- VNb2TaC4 (Pmm2): PET-OMat-S (machine-learned potential) K0 286 GPa
- MoAlB4 (P6/mmm), ε_[1-100] = -0.8%, uniaxial: PBEsol a-axis lattice constant 2.953 Å, c-axis length 6.712 Å, mass density 5.417 g/cm^3, mean nearest-neighbour distance 1.933 Å, minimum distance from B to its nearest neighbors 1.705 Å, maximum first-shell bond length around boron 1.711 Å